DFT results

substitutional N at the O site in low-density amorphous InGaZnO4 (ρ = 5.24 g/cm³), O site originally coordinated by Ga (1.82 Å) and two In (2.15, 2.19 Å), EF at the CBM, referenced to ½N2 and ½O2 | DD-PBE0 (remark: a learned potential made the glass; not checked against measurements, and a related check on crystals missed; one site in one model) | formation energy at charge +1 6.84 eV | formation energy at charge -1 3.94 eV
β-Si3N4(0001) with surface group densities of 6.0 nm⁻² (OH) and 6.0 nm⁻² (NH), reaction O-H* + HfCl4 → O-HfCl3* + HCl at a full inhibitor layer of bis(dimethylamino)dimethylsilane (bound by SiMe2(NMe2)2 + H* → SiC4H12N* + C2H7N; 2.0 per nm²), supercell area of 1.50 nm² | ωB97M-V//r2SCAN+rVV10 (remark: not checked against measurements; the slab has a lower form) | saddle-point energy relative to the isolated reactants 0.39 eV | ETS − EIS, with the adsorbed state as initial state (IS) 1.36 eV | shift of the transition-state energy by the inhibitor, inhibited less uninhibited surface, each at its best site 0.41 eV | reaction energy to the adsorbed products, relative to the separated reactants 0.28 eV | ΔEr for non-interacting reactants going to non-interacting products 0.40 eV
β-ZrF4(100) surface, reaction Zr* + 4 F* + 2 C2H6(g) → Zr vacancy + ZrF2(C2H5)2(g) + 2 HF(g) at a top Zr atom (originally bonded to 6 F), cell area 1.54 nm² | ωB97M-V//r2SCAN+rVV10 (remark: r2SCAN+rVV10 missed its lab check on which materials etch) | overall reaction energy per removed atom 8.42 eV
reaction 2 MoOF4(g) + 3/2 SiH4(g) → Mo(s) + MoO2F2(g) + 3/2 SiF4(g) + 3 H2(g) | r2SCAN+rVV10//rev-vdW-DF2 (remark: this method missed its lab check, putting depositions too far uphill) | reaction energy (electronic) -6.04 eV | ΔG at 200 °C with each gas at 1 bar -7.08 eV | ΔG at 300 °C with each gas at 1 bar -7.27 eV | ΔG at 400 °C with each gas at 1 bar -7.48 eV
the aqueous oxidation of the Si-As bond of SiH2(OH)-AsH2 (a cluster model of arsenic-doped silicon) by H2O2, 3 further explicit waters, etchant at 1 mol/L, an alternative to the lowest path found, multistep oxidation | LC-ωPBE-D3(BJ)/SMD//B3LYP-D4 (remark: this method missed its lab check) | Δ‡G at 25 °C (greatest increase from the reactants or any preceding local minimum) 144.4 kJ mol⁻¹
clean GaAs(110) surface with an adsorbed Ag_2 cluster, most stable cluster geometry obtained, surface reaction not included | DFT (PBEsol) (remark: the same calculation in r2SCAN+rVV10 missed its lab check) | energy per atom to break the cluster up completely into isolated adatoms on the surface 0.45 eV | detachment energy of one atom to an isolated adatom 0.91 eV | formation energy per atom relative to the bulk metal 0.75 eV | average energy per atom needed to remove all atoms of the cluster from the surface to vacuum as free atoms 2.34 eV
the aqueous cleavage of the Si-Si bond of SiF-Si across the dimer of a nine-atom cage cut from Si(100) and capped with H (a cluster model of silicon) by HF, 3 further explicit waters, etchant at 1 mol/L, associative path | PBE0-D3(BJ)/SMD//B3LYP-D4 (remark: this method missed its lab check; the change with temperature is unreliable) | log10 of the per-bond transition state theory rate in s⁻¹ at 80 °C in 1 M etchant 0.4
wurtzite Al0.75Sc0.25N with Ga on 16.7% of the cation sites, (0001) film at -3% biaxial strain, one quasi-random Al28Sc12Ga8N48 cell | HSE06 on r2SCAN+rVV10 geometries (remark: this method missed its lab check) | computed energy gap (counting any defect levels) 4.84 eV